Calculated properties

Within r²SCAN, Mo₂ReTi₅ (Pmm2, no. 25) is found to have a mean Re–neighbor distance (8 nearest neighbors) of 2.686 angstrom.